With GFN1-xTB (tight binding), we obtain for ordered Sn0.25Si0.75 in Fmm2, no. 42 (+1.5% biaxial strain in the (010) plane) a softest optical mode frequency at q = 0 (negative if unstable) of 78.42 cm^-1.
Calculations on CuPd2AuSn2 in P-3m1, no. 164 with PET-OMat-S (machine-learned potential) (remark: without LO-TO splitting) yield a top zone-centre optical mode of 156 cm^-1.
With MACE-MPA-0 (machine-learned potential), we obtain for BaSrHfGeO6 in F-43m, no. 216 (remark: without LO-TO splitting) a top zone-centre optical mode of 728 cm^-1.
With PBE, we obtain for Ni8Ge3Si5 in Pm a mean density of states in a window of roughly ±0.4 eV centred on E_F of 0.280 states/eV per atom.